DFT results

PtAsO2F6 (Cmmm) by r²SCAN+D3(BJ) => DOS within ~0.2 eV of EF 0.386 states/eV per atom, DOS spin polarization near EF -91.42 %, max. atomic spin moment ms 0.348 μ_B
LaRuCoB2 (I-4m2) by DFT (r2SCAN) => DOS within ~0.2 eV of EF 0.289 states/eV per atom, intraband plasma frequency ωp (isotropic average) 2.750 eV, in-plane Drude plasma frequency 2.792 eV, c-axis Drude plasma frequency 2.664 eV, orientation-averaged ρλ product 29.11 10⁻¹⁶ Ω m², in-plane ρ0 × λ (⊥ c) 27.96 10⁻¹⁶ Ω m²
Zn7Rh2 (P-31m) by optB88-vdW => DOS within ~0.2 eV of EF 0.602 states/eV per atom
ZrSi2-type HfGe2, +1% uniaxial strain along [001] by r²SCAN+SOC => DOS within ~0.2 eV of EF 0.256 states/eV per atom
Ra2YMoO6 (Fm-3m) by GAM => DOS within ~0.2 eV of EF 0.457 states/eV per atom, modulus of rigidity (Hill average) 72.10 GPa, VRH-averaged elastic modulus E 181.8 GPa, second-order elastic constant C11 228.0 GPa, second-order elastic constant C12 75.95 GPa, second-order elastic constant C44 69.61 GPa
Ru2Al3 (I4/mmm) by DFT (LDA) => DOS within ~0.2 eV of EF 0.284 states/eV per atom
Mn2FeIn (P4/mmm) by AM05 => DOS within ~0.2 eV of EF 1.060 states/eV per atom, Fermi velocity averaged over the Fermi surface 2.245 10⁵ m/s, DOS spin polarization near EF 19.90 %, max. atomic spin moment ms 2.663 μ_B
Y3GaSe2 (Immm), -1% biaxial strain in the (001) plane by revTPSS => DOS within ~0.2 eV of EF 0.221 states/eV per atom
IrRh2Ga3 (P4/mmm) by BLYP => DOS within ~0.2 eV of EF 0.410 states/eV per atom
Pd2Au2Sn (I4/mmm) by hybrid DFT (HSE06) => DOS within ~0.2 eV of EF 0.290 states/eV per atom
Sr2CuO4 (I4/mmm), at 16 GPa by SCAN+rVV10 => DOS within ~0.2 eV of EF 0.191 states/eV per atom
YZrCu2Al2 (P-6m2) by DFT (LDA) => DOS within ~0.2 eV of EF 0.806 states/eV per atom
HfNi4Ga (Cmmm) by optB88-vdW => DOS within ~0.2 eV of EF 0.677 states/eV per atom
NbVAl (Imma) by LDA (VWN) => DOS within ~0.2 eV of EF 0.944 states/eV per atom
LaIr (R-3m) by WC => DOS within ~0.2 eV of EF 0.906 states/eV per atom
Sm2ZnAl (P4/mmm), on the lattice of Sm2ZnIn by DFT (LDA) => DOS within ~0.2 eV of EF 5.992 states/eV per atom, Fermi velocity averaged over the Fermi surface 0.550 10⁵ m/s, DOS spin polarization near EF 89.27 %, max. atomic spin moment ms 5.661 μ_B
NiCo2Si2 (P3m1), on the lattice of NiCo2Ge2 by hybrid DFT (HSE06) => DOS within ~0.2 eV of EF 0.268 states/eV per atom
TiIrCu (Cmcm), on the lattice of TiCoCu by DFT (r2SCAN) => DOS within ~0.2 eV of EF 0.449 states/eV per atom
Zr3S5Te (P3m1), +3% uniaxial strain along [11-20], other dimensions held by MN12-SX => DOS within ~0.2 eV of EF 0.098 states/eV per atom
Y4RuZn3 (P4/mmm), on the lattice of Y4RuCu3 by DFT-PBEsol => DOS within ~0.2 eV of EF 0.866 states/eV per atom
Mo4ZnC2P (P-6m2) by optB86b-vdW => DOS within ~0.2 eV of EF 0.485 states/eV per atom
Ti2Cr (Cmcm), -1% biaxial strain in the (001) plane by SOGGA => DOS within ~0.2 eV of EF 1.379 states/eV per atom, strain energy 1.398 meV atom⁻¹, mean in-plane stress σ∥ (positive = tensile) -1.951 GPa
MnInAl2 (I4/mmm) by hybrid DFT (HSE06) => DOS within ~0.2 eV of EF 0.398 states/eV per atom, DOS spin polarization near EF -22.68 %, modulus of rigidity (Hill average) 29.53 GPa, VRH-averaged elastic modulus E 76.74 GPa, second-order elastic constant C11 117.1 GPa, second-order elastic constant C12 45.48 GPa
CdSn4SeTe4 (I4mm) by HISS => DOS within ~0.2 eV of EF 0.041 states/eV per atom